Computed values

crystal & symmetry & case & method & remark & result \\
\hline
LaCa2N2 & R-3m, no. 166 & - & HISS & - & density of states within about 0.4 eV of the Fermi energy 0.133 states/eV per atom \\
RuTaB & Pmma, no. 51 & neutral missing Ru atom (VRu) (3-fold site), 36-atom supercell & SOGGA11 & - & density of states within about 0.4 eV of the Fermi energy 0.452 states/eV per atom \\
antiperovskite CuCo3N & - & B-for-N substitution (BN), on 1 of 8 sublattice sites & r2SCAN+rVV10 & - & density of states within about 0.4 eV of the Fermi energy 0.526 states/eV per atom; DOS spin polarization near E_F -51.14 %; cell spin magnetic moment 39.45 μ_B; maximum site-projected spin moment 1.664 μ_B \\
TiW3Ta2C6 & P4mm, no. 99 & vanadium-for-Ta substitution (site 2 of 2), on 1 of 8 sublattice sites & DFT-PBEsol & - & density of states within about 0.4 eV of the Fermi energy 0.411 states/eV per atom \\
ScRhCuSi2 & I-4m2 & - & r2SCAN+rVV10 & - & density of states within about 0.4 eV of the Fermi energy 0.537 states/eV per atom \\
Sc5Se4 & I4/m, no. 87 & - & hybrid DFT (HSE06) & - & density of states within about 0.4 eV of the Fermi energy 0.650 states/eV per atom \\
TaSe2 & C2/m, no. 12 & - & rVV10 & - & density of states within about 0.4 eV of the Fermi energy 0.433 states/eV per atom; VRH shear modulus G 27.10 GPa; VRH Young's modulus 67.46 GPa; polycrystalline Poisson's ratio ν (Hill average) 0.245 \\
2H-NbSe2 & P63/mmc, no. 194 & Zr-for-Nb substitution (ZrNb), on 1 of 8 sublattice sites & rVV10 & doubtful: the cells may differ in a second way, such as a distortion that only some of them made, so their differences needn't come from the stated change & density of states within about 0.4 eV of the Fermi energy 0.695 states/eV per atom \\